First-principles data

Calculations on monoclinic SrLaNiRuO6 (100) [Pc] with r2SCAN (remark: may be polar) yield a surface energy of 1.38 J/m2.
Calculations on the (331) surface of Cu6CdO8 [Fm-3m] with r2SCAN yield a surface energy of 0.82 J/m2.
Calculations on orthorhombic Cd2ZnSe2S (110) [Cmc21] with r2SCAN+rVV10 yield a surface energy of 0.49 J/m2.
With r2SCAN+rVV10, we obtain for monoclinic Cd2Sn2As3P (110) [C2] a surface energy of 0.81 J/m2.
With r2SCAN, we obtain for tetragonal TcPdAl2 (221) [P4/mmm] a surface energy of 2.33 J/m2.
With LDA, we obtain for orthorhombic HoGeSi (111) [Cmcm] a surface energy of 1.05 J/m2.
With r2SCAN+rVV10, we obtain for the (10-13) surface of MnI2 [P-3m1] a surface energy of 0.23 J/m2.
Calculations on tetragonal Hf2N (101) [P42/mnm] with PBEsol yield a surface energy of 2.60 J/m2.
Calculations on spinel Lu2MgS4 (311) with r2SCAN+rVV10 yield a surface energy of 0.99 J/m2.
Calculations on hexagonal Sc5Ge3 (10-12) [P63/mcm] with r2SCAN yield a surface energy of 1.36 J/m2.
Calculations on hexagonal NbSe2 (0001) [P63/mmc] with vdW-DF3-opt2 yield a surface energy of 0.24 J/m2.
Calculations on monoclinic Nd5Ir2 (100) [C2/c] with r2SCAN yield a surface energy of 0.91 J/m2.
With r2SCAN+rVV10, we obtain for clinopyroxene MgGeO3 (130) [C2/c] a surface energy of 1.33 J/m2.
Calculations on triclinic Zr13Zn2 (212) [P-1] with r2SCAN yield a surface energy of 1.67 J/m2.
With r2SCAN+rVV10, we obtain for monoclinic MnAlCl6 (001) [C2] a surface energy of 0.10 J/m2.
With r2SCAN, we obtain for the (310) surface of Cr3IrN [Pm-3m] a surface energy of 2.35 J/m2.
With r2SCAN+rVV10, we obtain for the (11-1) surface of LaCuTeS [P21/c] a surface energy of 0.67 J/m2.
Calculations on the (211) surface of Ag [Fm-3m] with r2SCAN+rVV10 yield a surface energy of 1.33 J/m2. Experiment gives Ag (Fm-3m) a mean surface energy of 1.14 J/m².
With r2SCAN, we obtain for the (10-1) surface of CaGa2O4 [P21/c] a surface energy of 1.19 J/m2.
Calculations on the (100) surface of Fe7Ir [Im-3m] with r2SCAN yield a surface energy of 2.60 J/m2.
Calculations on cubic ordered ZnTe0.75Se0.25 (210) [P-43m] with r2SCAN+rVV10 yield a surface energy of 0.70 J/m2.
With r2SCAN, we obtain for cubic Zr6Ru7Al16 (110) [Fm-3m] a surface energy of 1.95 J/m2.
With r2SCAN+U+rVV10, we obtain for monoclinic Ba2V3O9 (11-1) [P21] a surface energy of 0.87 J/m2.
With r2SCAN, we obtain for orthorhombic Fe2Ir (021) [Cmcm] a surface energy of 2.53 J/m2.